- europium platinum antimonide EuPtSb (space group F-43m): DFT-r2SCAN formation energy per atom -0.99 eV/atom
- lanthanum platinum iodide La6PtI10 (space group P-1): r2SCAN+rVV10 net magnetic moment μ 0.00 μ_B/atom
- potassium manganese copper arsenide KMn2CuAs2 (space group I4/mmm): DFT-r2SCAN theoretical density 4.36 g/cm^3, energy of cohesion 3.26 eV/atom
- Rb2SbBrCl4 (space group Cm): DD-RSH-CAM with spin-orbit coupling computed DD-RSH-CAM direct–fundamental gap difference Eg,dir − Eg 0.26 eV
- BaYMn2O6 (space group C2/m): DFT-r2SCAN net magnetic moment μ 0.70 μ_B/atom
- thallium lead bismuth fluoride TlPbBiF6 (space group P3): DFT-r2SCAN net magnetic moment μ 0.00 μ_B/atom
- calcium lead tin telluride Ca2PbSnTe4 (space group P4/mmm): DFT-r2SCAN formation energy per atom -1.15 eV/atom
- Co2 O4 P1 (space group I-42d): DFT-r2SCAN largest atom-resolved magnetic moment 2.22 μB, magnetic polarization J 0.75 T
- La6 Mn4 O7 P4 (space group R-3m): DFT-r2SCAN largest atom-resolved magnetic moment 3.84 μB, magnetic polarization J 0.00 T, energy advantage of parallel spin alignment over the best alternative arrangement -378 meV per magnetic atom
- F1 Fe3 O4 (space group C2/c): DFT-r2SCAN net magnetic moment μ 0.00 μ_B/atom
- RaTiS3 (space group Cmc21): DFT-r2SCAN electronic part of the relative permittivity at the r²SCAN level 8.85
- terbium niobium boride Tb3Nb2B10 (space group P6/mmm): DFT-PBE (remark: 4f moments left out) net magnetic moment μ 0.00 μ_B/atom